First-principles data

AgHgSe (space group C2/m) was studied in r²SCAN+rVV10, where its B_0 equals 33 GPa.